{"formula": "TaMnCo₂", "sg": "P4/mmm", "xc": "DFT (r2SCAN)", "volume per atom [A^3/atom]": 13.3}
{"formula": "LiVF₃", "sg": "R-3", "xc": "r²SCAN+rVV10", "volume per atom [A^3/atom]": 10.4}
{"formula": "FeGeO₃(OH)", "sg": "Pmn2₁", "xc": "r²SCAN+U", "volume per atom [A^3/atom]": 8.8}
{"formula": "FeIrSi", "sg": "P-62m", "xc": "DFT (r2SCAN)", "volume per atom [A^3/atom]": 13.4}